{"compound": "InBP2", "space_group": "R3m", "method": "r2SCAN+rVV10", "mean density of states in a window of roughly ±0.4 eV centred on EF [states/eV per atom]": 0.052}
{"compound": "rocksalt niobium carbide", "space_group": "Fm-3m", "system": "(001)-oriented surface, 9.0 Å slab", "method": "SevenNet-l3i5 (machine-learned potential)", "γ_surf [J/m2]": 1.55, "experiment": "NbC (Fm-3m): mean surface energy 2.35 J/m²"}